Q: What does ωB97X-D3(BJ) give for gaseous Si(CH3)3(NH2)?
A: The dipole moment is 0.75 D.

Q: What does ωB97M-V without VV10//ωB97X-D3(BJ) give for gaseous Ru(acac)(CO)2 (name: (acetylacetonato)dicarbonylruthenium)?
A: The dipole moment is 3.49 D.

Q: What does ωB97M-V without VV10//ωB97X-D3(BJ) give for gaseous HfH(NMe2)3 (name: tris(dimethylamido)hydridohafnium)?
A: The dipole moment is 2.01 D.

Task: estimate the ωB97M-V without VV10//ωB97X-D3(BJ) result for gaseous H2O (name: water).
Answer: dipole moment 1.89 D and average static electronic dipole polarizability 1.37 Å^3